Calculated properties

[DD-PBE0 on HSE06 geometries] wurtzite aluminium nitride, nearest-neighbor Ga_Al–Hf_Al pair, charge 0, spin 1/2, about C1 symmetry, nucleus: N with 4 Al at 1.87 to 1.90 Å, 3.56 Å from the atom with the most spin (remark: the sign means little, as η is near 1): ¹⁴N nuclear quadrupole coupling constant = 0.15 MHz
[r2SCAN on HSE06 geometries] cubic boron nitride (F-43m), nearest-neighbor C_B–C_N pair, charge +1, spin 1/2, about Cs symmetry, nucleus: N with 1 C at 1.52 Å and 3 B at 1.58 to 1.60 Å, 2.43 Å from the atom with the most spin: ¹⁴N nuclear quadrupole coupling constant = 2.81 MHz, N↑ − N↓ in the atom's Voronoi cell = 0.027 electrons